Simulation summary

With r2SCAN+D3(BJ), we obtain for K₂ZrTeO₆ [Fm3̄m, No. 225] (remark: doubtful) a hole mass (harmonic mean over directions) of 1.453 m_e.
Calculations on Rb₂NaInF₆ [I4/m, No. 87] with PBEsol (remark: doubtful) yield a hole mass (harmonic mean over directions) of 3.647 m_e.
With r2SCAN+rVV10, we obtain for PbP2Te4 [R-3m] (remark: doubtful) a hole mass (harmonic mean over directions) of 0.294 m_e.
Calculations on Ca₃CdO₄ [Pm3̄m, No. 221] with vdW-DF yield a hole mass (harmonic mean over directions) of 0.959 m_e, a shear modulus (Hill average) of 69.19 GPa, a Young's modulus (Hill average) of 170.6 GPa, a highest zone-centre vibration of the computed cell of 378.1 cm⁻¹, an energy of mixing from CaO and CdO in the Fm-3m structure of -14.92 meV/atom and a Poisson's ratio (Hill average) of 0.233.